According to DFT-r2SCAN, the (221) surface of Hf7Cu10 (Cmce) has a specific surface energy of 2.2 J/m2.
At the DFT-r2SCAN level, the Cs2CdTiMo4O16(2-10) surface (P-1) shows a specific surface energy of 0.4 J/m2.
At the DFT-r2SCAN level, the (103) surface of NdNi2Sb2 (I4/mmm) (no spin) shows a specific surface energy of 0.5 J/m2.
At the DFT-r2SCAN level, the ordered Sr0.5Ca0.5MnBiH(110) surface (P4mm) shows a specific surface energy of 0.9 J/m2.
At the r²SCAN+rVV10 level, the (111) facet of uzonite (tetraarsenic pentasulfide) shows a specific surface energy of 0.2 J/m2.
At the r²SCAN+rVV10 level, the (11-1) surface of TiWO4 (C2/m) shows a specific surface energy of 1.6 J/m2.
According to DFT-r2SCAN, the ordered Na2Ga0.5Al0.5TaO5(011) surface (Pmc2_1) (remark: may be polar) has a specific surface energy of 1.2 J/m2.
At the r²SCAN+rVV10 level, the LiAl6Si(11-20) surface (R-3m) shows a specific surface energy of 0.9 J/m2.
At the DFT-r2SCAN level, the Ta3GaC(130) surface (Cmcm) shows a specific surface energy of 2.2 J/m2.
According to DFT-r2SCAN, the (110) surface of NbW3 (Fm-3m) has a specific surface energy of 3.3 J/m2.
According to r²SCAN+rVV10, the PbBi2Te2Se2(01-15) surface (R-3m) has a specific surface energy of 0.5 J/m2.
At the DFT-r2SCAN level, the CaLaRu(001) surface (P4/mmm) shows a specific surface energy of 0.6 J/m2.
At the DFT-r2SCAN level, the BaBi3O4SeCl(001) surface (P4/nmm) shows a specific surface energy of 0.4 J/m2.
At the DFT-r2SCAN level, the (010) surface of Co2TiO6 (P21/c) shows a specific surface energy of 1.2 J/m2.
According to r²SCAN+rVV10, the Ba2AgP(211) surface (Fm-3m) has a specific surface energy of 0.7 J/m2.
According to DFT-r2SCAN, the (310) surface of Th3Sb4 (I-43d) (remark: may be polar) has a specific surface energy of 1.0 J/m2.